Computed values

crystal, symmetry, method, remark, mixing energy relative to MgCd4O5 and MgHg4O5 in the I-4 structure [meV per atom]
MgCdHg3O5, P1, DFT (PBEsol), doubtful: the cell and its end members may not have kept one structure, -7.345